First-principles data

formula, symmetry, case, method, result
Sc2Se2Te, Immm, at 2 GPa, r²SCAN, longest Sc bond length in the first coordination shell 2.878 angstrom; relative volume change -4.102 %
YSc2InN4, Cmmm, -0.5% biaxial strain in the (001) plane, r²SCAN, longest Sc bond length in the first coordination shell 2.333 angstrom; ε_⊥ (normal to the (001) plane) 0.263 %
Sc2InGaN4, Cmmm, +2.4% biaxial strain in the (100) plane, r²SCAN, longest Sc bond length in the first coordination shell 2.330 angstrom; ε_⊥ (normal to the (100) plane) -0.998 %
AlSc₃N₄, "Cmmm, No. 65", -1.5% equibiaxial strain in (001), r²SCAN, longest Sc bond length in the first coordination shell 2.248 angstrom; ε_⊥ (normal to the (001) plane) 0.736 %
ScO₂, "P1̄, No. 2", under uniaxial strain of +2% in the [001] direction, r²SCAN, longest Sc bond length in the first coordination shell 2.310 angstrom; ⟨ε_⊥⟩ -0.649 %
YSc3O8, Cm, -0.8% biaxial strain in the (010) plane, r²SCAN, longest Sc bond length in the first coordination shell 2.299 angstrom; ε_⊥ (normal to the (010) plane) 0.901 %
HfSc₂MgN₄, "P2/m, No. 10", under uniaxial strain of +3% in the [100] direction, r²SCAN, longest Sc bond length in the first coordination shell 2.320 angstrom; ⟨ε_⊥⟩ -0.513 %
ScYC, "P2/m, No. 10", under uniaxial strain of +2.4% in the [010] direction, r²SCAN, longest Sc bond length in the first coordination shell 2.344 angstrom; ⟨ε_⊥⟩ -0.567 %
ScAl3N4, Amm2, -1% biaxial strain in the (010) plane, r²SCAN, longest Sc bond length in the first coordination shell 2.058 angstrom; ε_⊥ (normal to the (010) plane) 0.744 %
ScGe₂, "Cmcm, No. 63", -1% equibiaxial strain in (001), r²SCAN, longest Sc bond length in the first coordination shell 3.043 angstrom; ε_⊥ (normal to the (001) plane) 0.591 %
Sc₂S₂Se, "Immm, No. 71", under uniaxial strain of +1% in the [001] direction, r²SCAN, longest Sc bond length in the first coordination shell 2.707 angstrom; ⟨ε_⊥⟩ -0.174 %
Sc₃As₂S, "Immm, No. 71", -1% equibiaxial strain in (100), r²SCAN, longest Sc bond length in the first coordination shell 2.693 angstrom; ε_⊥ (normal to the (100) plane) 0.602 %
ScGe, "Cmcm, No. 63", +0.8% equibiaxial strain in (001), r²SCAN, longest Sc bond length in the first coordination shell 3.061 angstrom; ε_⊥ (normal to the (001) plane) -0.448 %
AlGa₂ScN₄, "Amm2, No. 38", -, r²SCAN, longest Sc bond length in the first coordination shell 2.070 angstrom
Sc2SSe2, Immm, at 2 GPa, r²SCAN, longest Sc bond length in the first coordination shell 2.686 angstrom; relative volume change -3.428 %
AlInSc₂N₄, "Cmmm, No. 65", -2% equibiaxial strain in (100), r²SCAN, longest Sc bond length in the first coordination shell 2.211 angstrom; ε_⊥ (normal to the (100) plane) 1.033 %
Sc₂Se₃, "Immm, No. 71", under uniaxial strain of +1% in the [010] direction, r²SCAN, longest Sc bond length in the first coordination shell 2.733 angstrom; ⟨ε_⊥⟩ -0.212 %
Mo₅Sc, "C2/m, No. 12", at 3 GPa, r²SCAN, longest Sc bond length in the first coordination shell 3.167 angstrom; relative volume change -1.393 %
Y2ZrScP2, Immm, +0.8% biaxial strain in the (001) plane, r²SCAN, longest Sc bond length in the first coordination shell 2.873 angstrom; ε_⊥ (normal to the (001) plane) -0.501 %